Calculated properties

SnGeSeTe, sheet, +1.6% uniaxial strain in its plane, at right angles to a shortest lattice vector, other dimensions held by PBE+D3(BJ) (remark: doubtful) => EA 3.48 eV
MoTe2, 2D sheet by MS2 => EA 3.79 eV
As2S3, 2D sheet, cell parameters taken from As2Se3 by PBE0@PBE => EA 4.49 eV
As2Te3, 2D sheet, biaxial in-plane strain ε = +2.4% by r2SCAN meta-GGA => EA 4.52 eV
WSSe, 2D sheet by rSCAN (remark: doubtful) => EA 3.54 eV
HfSe2, 2D sheet by revPBE => EA 4.85 eV
Mg2SnSe6O, sheet by PBE+D3 (remark: doubtful) => EA 4.51 eV
HfS3, 2D sheet, biaxial in-plane strain ε = +1.6% by r2SCAN meta-GGA => EA 4.69 eV
Pb3ICl5, 2D sheet by DFT (PBEsol) (remark: doubtful) => EA 4.09 eV
WTe2, 2D sheet, +3% uniaxial strain along the shortest lattice vector, other dimensions fixed by SCAN => EA 3.86 eV
WSe2, sheet by HSE06 hybrid DFT => EA 3.27 eV
SnO, 2D sheet by MS2 => EA 2.54 eV
SnGeBi4Te8, 2D sheet, uniaxial strain of +1% in the sheet plane, transverse to the shortest primitive vector by DFT (PBEsol) (remark: doubtful) => EA 4.97 eV
Ga3TeSeS, 2D sheet by DFT (PBEsol) => EA 3.77 eV
BiSb5Te9, 2D sheet, uniaxial strain of +1% in the sheet plane, transverse to the shortest primitive vector by revPBE => EA 4.34 eV
Sb2S3, sheet, -1.5% biaxial strain in its plane by optB88-vdW => EA 4.31 eV